Simulation summary

HSE06 gives Mg on the Si site (Mg_{Si}) in 3C-silicon carbide (3C polytype, charge -1, spin 1/2, about C3v symmetry, nucleus: C with 3 Si at 1.86 Å and 1 Mg at 2.20 Å, with the most spin) a ¹³C hyperfine A-tensor eigenvalue closest to zero of -2.43 MHz, a principal ¹³C hyperfine coupling constant of intermediate magnitude of -2.43 MHz, a largest-magnitude principal component of the carbon-13 HFC tensor of 157 MHz and a core contribution to A_iso(¹³C) of -61.3 MHz.
HSE06 predicts that Mg on C's site next to Sn on C's site in C (Fd-3m) (charge -1, spin 1/2, about C1 symmetry, nucleus: C with 4 C at 1.47 to 1.57 Å, 2.38 Å from the atom with the most spin) has a ¹³C hyperfine A-tensor eigenvalue closest to zero of 15.8 MHz, a principal ¹³C hyperfine coupling constant of intermediate magnitude of 16.3 MHz, a largest-magnitude principal component of the carbon-13 HFC tensor of 20.0 MHz and a core contribution to A_iso(¹³C) of -0.77 MHz.